Calculated properties

We ran PET-OMat-S (machine-learned potential) on tetragonal Y2Sc5GaN8 (yttrium scandium gallium nitride) (P4/mmm) and found that its formation energy is -1.6 eV/atom.

We ran PBEsol on orthorhombic ZrTa7Si8 (zirconium tantalum silicide) (Pmmm) and found that its formation energy is -0.3 eV/atom.

We ran PBEsol on orthorhombic YScAlN3 (yttrium scandium aluminum nitride) (Imm2) and found that its formation energy is -1.6 eV/atom.

When tetragonal Cs5SrCaP3 (cesium strontium calcium phosphide) (I-4m2) is calculated with PET-OMat-S+D3(BJ) (machine-learned potential), the formation energy is -0.5 eV/atom.